* O vacancy plus N close to the interface between orthorhombic-phase Hf<sub>0.5</sub>Zr<sub>0.5</sub>O<sub>2</sub>(100) and amorphous SiO<sub>2</sub>, 0.7 Å deep in the o-phase Hf<sub>0.5</sub>Zr<sub>0.5</sub>O<sub>2</sub>, relative to interface 1: r2SCAN meta-GGA (remark: one site in one model; a lower state of another sort isn't counted; the defect moves or rebonds away from this site; includes a wider rearrangement of the stack; its depth differs with its charge; not checked against measurements) binding energy (positive if bound) relative to a free N atom (Fermi level at the VBM of orthorhombic Hf0.5Zr0.5O2) 5.83 eV